DFT results

Within PBEsol, orthorhombic AlGaIn3N8Y3 [C222] (remark: doubtful: the cell and its end members may not have kept one structure) is found to have an energy of mixing from Y3In4AlN8 and Y3Ga4AlN8 in the C222 structure of 24.48 meV/atom.